Simulation summary

* an O vacancy near the interface of amorphous ZrO2 on amorphous Al2O3, 0.1 Å into the amorphous Al2O3 from interface 1, at a site bonded to 2 Al + 1 Zr: HSE06 (remark: one site in one model; a metastable level; this method missed its lab check) (+1/0) charge transition level above the a-ZrO2 VBM 3.48 eV, CTL (+1/0) depth below the a-ZrO2 CBM 1.59 eV, (+1/0) charge transition level above the a-Al2O3 VBM 3.52 eV, CTL (+1/0) depth below the a-Al2O3 CBM 1.92 eV